Simulation summary

[HSE06] O vacancy in the interfacial region between Al₂O₃ and the In-terminated InP(001) substrate, 1.1 Å into the amorphous Al2O3 from interface 1, the upper cation-terminated (001) face of InP against Al2O3, at a site bonded to 2 Al + 1 In (remark: one site in one model; this method missed its lab check): ε(+1/0) − E_VBM, InP = 1.16 eV, depth of the (+1/0) level below the InP conduction band minimum = 0.16 eV, thermodynamic charge-state transition energy (+1/0) measured from the valence band top of amorphous Al₂O₃ = 2.82 eV, E_CBM(a-Al₂O₃) − ε(+1/0) = 2.61 eV